Computed values

[non-SCC DFTB (tight binding)] silicon(IV) oxide (SiO2) (#82), under biaxial strain of +1.5% in the (110) plane (remark: doubtful): energy relative to the unstrained cell = 1.412 meV/atom, mean in-plane stress, positive in tension = 1.004 GPa
[rev-vdW-DF2] ordered W0.25Mo0.75Te2 (#25), uniaxial strain ε = +1% along [100]: energy relative to the unstrained cell = 0.862 meV/atom, uniaxial stress, positive in tension = 1.132 GPa